r2SCAN+rVV10 gives the reaction Hf(NMe2)4 → HfC8H24N4(H)* (in which the surface's O-H bond parts, with what it took from the surface in brackets; Hf(NMe2)4 = tetrakis(dimethylamido)hafnium) at a full inhibitor layer of phenylphosphonic acid (bound by PhPO3H2 + OH* → PC6H5O3* + H* + H2O; 3.3 per nm²) on amorphous HfO$_2$ with 6.7×10¹⁴ OH/cm² (surface cell area 1.19 nm²) (remark: one patch of a glass that a learned potential made) a reacting N-H distance at the transition state of 1.35 Å and a reacting O-H distance at the transition state of 1.22 Å.